Formula  Method  Remark  Highest zone-centre vibrational wavenumber from HSE06, excluding the LO shift [cm-1]
β-zinc(II) oxalate  HSE06  relaxed again to a volume 8% larger than its try's  1687